First-principles data

With r²SCAN+U, we obtain for Co<sub>2</sub>(PO<sub>4</sub>)F in Cc, No. 9 an atomic volume of 11.1 Å³/atom.
Calculations on Hg<sub>2</sub>Ni<sub>2</sub>OF<sub>6</sub> in Fd-3m, No. 227 (element: Ni) with r²SCAN+U (U by linear response) yield an energy gap at the r²SCAN+U level with its own on-site U and no intersite V of 1.53 eV.
Calculations on NiPtGe<sub>2</sub> in P2<sub>1</sub>/m, No. 11 with r2SCAN yield a magnetization M of 0.00 μ_B/atom.
Calculations on BaAlGeH in P3m1, No. 156 with r2SCAN yield a magnetization M of 0.00 μ_B/atom.